crystal & symmetry & method & result & lab value \\
\hline
Pt4Zn2Ga & Immm, No. 71 & optB86b-vdW & density 15.83 g/cm³; states at Fermi level 0.37 per eV per atom & - \\
BaCdGeS4 & Ama2, No. 40 & r²SCAN+rVV10 & density 4.05 g/cm³; energy above competing phases -16 meV/atom; cohesive energy 4.05 eV/atom & BaCdGeS4 (orthorhombic, Fdd2): density = 4.08 g/cm³ (X-ray density) \\
Be3Al2Th3O12 & Ia-3d, No. 230 & r2SCAN & density 7.43 g/cm³; energy above competing phases 177 meV/atom; cohesive energy 6.96 eV/atom & - \\
Na5C4S2 & P-3m1, No. 164 & r2SCAN & density 1.82 g/cm³; energy above competing phases 43 meV/atom; cohesive energy 4.45 eV/atom; states at Fermi level 0.11 per eV per atom & - \\